formula, case, method, remark, ¹⁷O QCC (C_Q) [MHz], electric field gradient asymmetry parameter
InGaZnO4 (amorphous), "O atom (bonded to 2 In and 1 Ga; to 2 In and 1 Zn without the defect; 2.69 Å from the defect) at interstitial H (charge -1; as a hydroxyl; nearest metals Ga at 2.3 Å, In at 2.4 Å, Ga at 2.4 Å, Ga at 2.6 Å and In at 3.0 Å)", r²SCAN, "such values missed their lab check; a learned potential made the glass; metals trap two of the electrons, and in HSE06 such forms are almost never as stable as charge +1; includes a lasting rearrangement of the glass", 3.26, 0.89